HISS gives near-interfacial oxygen vacancy in the Al2O3/In0.5Ga0.5As(110) system (1.1 Å into the amorphous Al2O3 from interface 1, the upper (110) face of In0.5Ga0.5As against Al2O3, total charge +1, reaction: H in the O vacancy → the vacancy + H on a nearby anion) (remark: one path at one site in one model; the reactants have a lower arrangement; not checked against measurements) a reaction energy (final less initial state) of 0.99 eV.
HSE06 predicts that a nearest-neighbor C_O–V_O pair in monoclinic HfO2 (at O sites with 4 Hf neighbors (average 2.20 Å) and 3 Hf neighbors (average 2.08 Å), spin moment 1 μB in the +1 charge state and 0 μB in the 0 charge state) (remark: one charge is never the lowest (negative U); the host also self-traps holes; such values missed their lab check) has an emission width at 0 K (hole capture at charge 0) of 0.48 eV.
r2SCAN+rVV10 gives the etch step (*O)2SiF2 + HCl(g) + NH3(g) → (*O)SiClF2 + *OH + NH3(g) (HCl breaking the Si-O back bond, with NH3 as the proton's relay) on geminal-silanol-terminated α-quartz SiO2(0001) (9.7 OH nm⁻²) (1.44 nm² surface cell) (remark: not checked against measurements; a better way to the gas may need less) a desorption energy of the gaseous product of 0.63 eV.
harmonic transition-state theory on rev-vdW-DF2 gives the reaction Rh(EtCp)(cod)* → Rh(cyclo[CCH2CH2CHCHCH2CH2CH])(EtCp)* + H* on Rh(211) (cod: 1,5-cyclooctadiene) (remark: this method missed its lab check on barriers; an adsorbate's ring lies on the surface, and has nearly left its metal) a log10 of the forward rate constant in s⁻¹ (200 °C) of 8.9, a log10 of the forward rate constant in s⁻¹ (300 °C) of 9.6, a log10 of the forward rate constant in s⁻¹ (400 °C) of 10.1 and a log10 of the backward rate constant in s⁻¹ (300 °C, per site at unit coverages) of 4.3.
r2SCAN on HSE06 geometries predicts that a nearest-neighbor N_O–V_Y pair in cubic Y2O3 (Ia-3) (q = 0, S = 1, 6-coordinate Y site, mean Y–O distance 2.28 Å, near-C1 symmetry) has a net spin on all the N atoms of 1.32 electrons, a net spin on all the O atoms of 0.61 electrons and a net spin on all the Y atoms of 0.06 electrons.
ωB97M-V//ωB97X-D3(BJ) predicts that gaseous AsMe2(OSiMe3) (name: dimethyl(trimethylsiloxy)arsine) has a As 4p share of the orbital emptied by vertical ionization of 46 %, a O 2p share of the orbital emptied by vertical ionization of 17 %, a C 2p share of the orbital emptied by vertical ionization of 14 %, a As 4s share of the orbital emptied by vertical ionization of 13 %, a H 1s share of the orbital emptied by vertical ionization of 6 % and a root-mean-square radius of the orbital emptied by vertical ionization of 1.8 Å.
rev-vdW-DF2 predicts that an antiparallel bilayer of MgBr2 on ZrSe2 in AbC CbA stacking (sites lettered from the bottom, anions in capitals, strained to a common lattice) (remark: not checked against measurements) has an electrostatic potential step (vacuum above minus below) of 133.0 mV.
HSE06 predicts that Pt on Zr's site in monoclinic ZrO2 (P21/c) (charge +2, spin 1, about C1 symmetry, nucleus: Pt with 6 O at 1.93 to 1.98 Å, part of the defect, 1.96 Å from the atom with the most spin) (remark: transition-metal guests' couplings missed their lab check; a lower, rearranged state exists; much of the isotropic part may be the PAW potential's error; the orbital term is left out, and may be large) has a principal ¹⁹⁵Pt hyperfine value (smallest in size) of -405 MHz, a principal ¹⁹⁵Pt hyperfine value (middle in size) of -482 MHz, a principal ¹⁹⁵Pt hyperfine value (largest in size) of -694 MHz and a core-polarization part of the isotropic ¹⁹⁵Pt hyperfine coupling of -585 MHz.
r²SCAN predicts that an extra O atom in amorphous TaC (in one cell, at the most stable site, with nearby atoms Ta 2.02, Ta 2.02, Ta 2.06 Å away) (remark: a most stable site has a host atom moved to another place, and a lower one may have been missed; a learned potential made the glass) has a vibrational frequency of O in the fixed host (lowest of three modes) of 216 cm⁻¹, a vibrational frequency of O in the fixed host (middle of three modes) of 451 cm⁻¹ and a vibrational frequency of O in the fixed host (highest of three modes) of 677 cm⁻¹.
r2SCAN+rVV10 predicts that polar orthorhombic (Pca21) ZrO2 with Zn on 3.12% of the cation sites and Mo on 3.12% of the cation sites (stress-free, one quasi-random Zr30ZnMoO64 cell, uniform polarization reversal through the tetragonal structure) has a volume per cation site (at the transition state) of 34.02 Å³ and a theoretical band gap (at the transition state) of 2.5 eV.
PBEsol predicts that Na/Ta co-doped SrTiO3 perovskite (1 Na replacing Sr and 1 Ta replacing Ti per 8 f.u.) (single SQS, zero stress, Cm, pseudocubic a ≤ b ≤ c, monodomain, 0 K, clamped) (remark: the same calculation in r2SCAN+rVV10 missed its lab check; a very soft mode makes the permittivity uncertain along one axis; the cell is polar, so this may be a frozen ferroelectric's response; omits the quantum motion that keeps real SrTiO3 non-polar) has a lowest principal static permittivity of 83.7, a middle principal static permittivity of 133 and a highest principal static permittivity of 189.
ωB97M-V//ωB97X-D3(BJ) gives the gas-phase ion-pair formation e⁻ + SiI(NMe2)3 → SiI(NMe2)2⁻ + NMe2⁺ (rearranged) + e⁻ (remark: not checked against measurements) a thermochemical threshold energy at 0 K of 7.81 eV.
HSE06 on r2SCAN+rVV10 geometries predicts that 2H-WSe2 (space group P63/mmc) with Os replacing 4.17% of the W atoms (6.7×10²⁰ cm⁻³) (bulk layered material, dopants in the neutral charge state, periodically repeated, pristine-host r2SCAN+rVV10 cell, C2v (mm2) point symmetry at the dopant site, without SOC) (remark: not checked against measurements) has an energy of the conduction valley at 0.25 of the way from K to H relative to the band edge (undoped host) of 0.256 eV, a change on doping in the energy of the conduction valley at 0.25 of the way from K to H relative to the band edge of 0.032 eV, a depth of the valence valley at K below the valence band edge (undoped host) of 0.190 eV and a change on doping in the depth of the valence valley at K below the valence band edge of -0.028 eV.
HSE06 on r2SCAN geometries gives an O atom (bonded to 1 Ga and 2 Zn; 2.90 Å from the defect) at interstitial H (charge -1; as a hydroxyl; nearest metals Ga at 2.3 Å, Zn at 2.6 Å, Ga at 2.6 Å, In at 2.8 Å and In at 2.8 Å) in a-In–Ga–Zn–O with cation ratio In:Ga:Zn = 2:1:3 (remark: such values missed their lab check; a learned potential made the glass; metals trap two of the electrons, and in HSE06 such forms are almost never as stable as charge +1; includes a lasting rearrangement of the glass) a quadrupole coupling C_Q of ¹⁷O of 3.73 MHz.
PBE0-D3(BJ)/SMD//B3LYP-D4 gives Si–O bond cleavage in Si(OH)F2-OSi(OH)3 (SiO2 cluster model) by OH⁻ and N(CH3)4⁺ in aqueous solution (3 additional explicit water molecules, 1 M preassociated etchant, associative pathway) (remark: this method missed its lab check; the change with temperature is unreliable) a log10 of the Eyring rate per bond in s⁻¹ (80 °C, 1 mol/L of preassociated etchant) of 2.9.
PBEsol on HSE06 geometries predicts that Ca on Ga's site next to a vacancy of Ga in beta-Ga2O3 (C2/m) (charge -1, spin 1/2, on the Ga site with 4 O at a mean 1.84 Å and the Ga site with 6 O at a mean 2.00 Å, about C1 symmetry, nucleus: O with 1 O at 1.30 Å and 1 Ga at 1.97 Å, 1.3 Å from the atom with the most spin) has an isotropic ¹⁷O hyperfine coupling a of -20.5 MHz, an axial ¹⁷O hyperfine coupling b (A∥ = a + 2b) of -74.7 MHz, a quadrupole coupling eQVzz/h of ¹⁷O of -13.2 MHz and a net spin on the atom (in its Voronoi cell) of 0.440 electrons.
r2SCAN on HSE06 geometries gives a nearest-neighbor Ga_Al–N_O pair in corundum (Al2O3) (charge 0, spin 1/2, about C1 symmetry, nucleus: O with 4 Al at 1.86 to 1.97 Å, 2.83 Å from the atom with the most spin) a quadrupole coupling eQVzz/h of ¹⁷O of 2.26 MHz and a net spin on the atom (in its Voronoi cell) of 0.014 electrons.
LAK on r2SCAN geometries predicts that a Ga atom (bonded to 4 O; to 5 O without the defect; 3.07 Å from the defect) at an O vacancy holding two H (charge 0; as two H on metals; the missing O was bonded to 1 In, 2 Ga and 1 Zn; nearest metals Ga at 1.7 Å, Zn at 1.8 Å, In at 2.2 Å, Ga at 3.1 Å and In at 3.7 Å) in amorphous In-Ga-Zn oxide (In:Ga:Zn = 2:1:1) (remark: such values missed their lab check; a learned potential made the glass) has a quadrupole coupling C_Q of ⁷¹Ga of 20.6 MHz.
HSE06 on r2SCAN geometries predicts that a Zn atom (bonded to 4 O at 1.92 to 2.05 Å) in a-GaZnO (Ga:Zn = 1:5) (sample 3, generated by quenching, no defect introduced) (remark: such values missed their lab check; a learned potential made the glass) has a quadrupole coupling C_Q of ⁶⁷Zn of -19.8 MHz.
HSE06 gives O_N in sinoite (Si2N2O) (spin state with total moment 0 μB for defect charge -1 and 1 μB for defect charge -2, metastable form of the defect at charge -1) (remark: one charge is never the lowest (negative U); such barriers missed their lab check, and real ones can be far lower) a classical capture barrier from the configuration-coordinate curves (electron capture at charge -1) of 0.29 eV.
r2SCAN on HSE06 geometries predicts that Fe_Al in wurtzite AlN (charge 0, spin 5/2, about C3v symmetry, nucleus: Al with 4 N at 1.88 to 1.90 Å, 3.12 Å from the atom with the most spin, mean of 9 alike) (remark: the isotropic part lacks core polarization) has an isotropic ²⁷Al hyperfine coupling a of 3.09 MHz and an axial ²⁷Al hyperfine coupling b (A∥ = a + 2b) of 0.71 MHz.
PBEsol on rescaled r2SCAN geometries gives a free-standing 0.72 nm thick (100) film of Nb3Al (Pm-3n) (5 atomic layers, both faces Al/Nb-terminated, 300 K, current along the more conductive in-plane <100> axis) (remark: not checked against measurements; functionals differ widely on its moments) a ballistic conductance per width of 5.79 G₀/nm, a ballistic conductance per cross-sectional area of 0.632 ×10¹⁵ S/m², a ratio to the bulk's ballistic conductance per area of 0.654 and a ratio to the bulk's conductivity (at the same constant relaxation time) of 0.690.
r²SCAN gives an ordered alloy formed by replacing 1 out of every 16 Cu atoms with As in Cu (Fm-3m) (Cu15As (neutral, Im-3m), loaded in tension along [110] with the transverse and shear stresses relaxed) a strain energy (at 1% tensile strain) of 0.5 meV/atom, a strain energy (at 2.5% tensile strain) of 2.7 meV/atom, a strain energy (at 5% tensile strain) of 9.1 meV/atom, a strain energy (at 6.2% tensile strain) of 13.0 meV/atom, a strain energy (at 7.5% tensile strain) of 17.1 meV/atom and a strain energy (at 8.8% tensile strain) of 21.1 meV/atom.
r2SCAN-D4/SMD//B3LYP-D4 gives the aqueous cleavage of the Si-O bond of Si(OSi(OH)3)(OH)2-OSi(OH)3 (a cluster model of SiO2) by water (helped by H3PO4) (1 M etchant, 3 more waters treated explicitly, associative channel) (remark: this method missed its lab check) a Gibbs energy barrier at 25 °C (largest rise from the reactants or any minimum reached first) of 67.8 kJ/mol and a log10 of the Eyring rate per bond in s⁻¹ (25 °C, 1 mol/L of etchant) of 0.9.
HSE06 on r2SCAN+rVV10 geometries predicts that non-polar orthorhombic (Pbcn) Hf0.5Zr0.5O2 with La on 6.25% of the cation sites and Cl on 3.12% of the anion sites (stress-free, one quasi-random Hf15Zr15La2O62Cl2 cell) (remark: not checked against measurements) has a theoretical band gap (counting any defect levels) of 5.8 eV.
ωB97X-D3(BJ) predicts that the transition state of the gas-phase ligand exchange W((CH3)3CN)2(N(CH3)2)2 + BH3 → WH((CH3)3CN)2(N(CH3)2) + BH2N(CH3)2 (singlet pathway, elementary step 2 of 2) has a B-N distance (bond that the reaction forms) of 1.42 Å and a B-N Mayer bond order (bond that the reaction forms) of 1.22.
CCSD(T)//ωB97X-D3(BJ) gives the reaction Ni(CO)3(NH3)(g) + e⁻ → Ni(CO)2(NH3)⁺(g) + CO(g) + 2e⁻ (remark: not checked against measurements; some of this molecule's thresholds have a large triples correction) a thermochemical threshold energy at 0 K of 8.18 eV.
harmonic transition-state theory on optB88-vdW//rev-vdW-DF2 gives CH3* dissociation to CH2* + H* on the RuAl(110) surface exposing both Al and Ru (remark: the same calculation in rev-vdW-DF2 missed its lab check on barriers) a log10 of the forward rate constant in s⁻¹ (200 °C) of 10.4, a log10 of the forward rate constant in s⁻¹ (300 °C) of 10.9, a log10 of the forward rate constant in s⁻¹ (400 °C) of 11.2 and a log10 of the backward rate constant in s⁻¹ (300 °C, per site at unit coverages) of 8.0.
HSE06 on r2SCAN+rVV10 geometries predicts that Y-doped wurtzite AlN with Y on 25% of cation sites, filling adjacent (0001) planes one after another (Al36Y12N48 cell at zero stress, most favorable ferroelectric switching path found without constraints in 48 formula units) has a theoretical band gap (at the transition state) of 3.4 eV.
ωB97M-V/SMD//B3LYP-D4 predicts that the breaking of the Si–O bond of Si(OH)2–O by H3PO4 accompanied by H3O⁺ in aqueous solution, in the Si(OH)2O(SiH2O)2 ring representing strained SiO2 (3 additional explicit water molecules, 1 M preassociated etchant, associative pathway) (remark: this method missed its lab check; the change with temperature is unreliable) has a Gibbs energy barrier at 80 °C (largest rise from the reactants or any minimum reached first) of 83.3 kJ/mol, a log10 of the Eyring rate per bond in s⁻¹ (80 °C, 1 mol/L of preassociated etchant) of 0.5, a Gibbs energy barrier at 160 °C (largest rise from the reactants or any minimum reached first) of 101.1 kJ/mol and a log10 of the Eyring rate per bond in s⁻¹ (160 °C, 1 mol/L of preassociated etchant) of 0.8.
RPBE ΔSCF on r2SCAN+rVV10 geometries predicts that a Cl atom (bonded to Si and Co of the surface) of reacted PCl3 (split into P (on Co and Si), 2 × Cl (on Si) and Cl (on Co and Si)) on Si-terminated bare CoSi2(111) surface (outermost trilayer Si-Co-Si) (0.91 nm⁻² coverage) (remark: its lab check passed, but had no case like this; other products may be lower) has a core-level Cl 2p3/2 binding energy (from the Fermi level, calibrated to one measured line) of 199.15 eV.
r2SCAN+rVV10 predicts that the reaction Mg-O + NH3 → Mg-NH2 + H-O of one molecule with one Mg-O bond in amorphous CaMgSi2O6 (at one 1.97 Å bond picked for a low product, with the attacked Mg bonded to 4 O, and the leaving O to 1 Si and 2 Mg at angles of 112° and 125° to the bond) (remark: barely checked against measurements; a learned potential made the glass; other bonds change too; probably about 0.2 eV too low, to judge by coupled cluster on molecules; the search is unsure in glasses with a metal; the attacked bond doesn't fully break) has a transition-state energy (relative to the free gas and the empty glass) of 1.00 eV.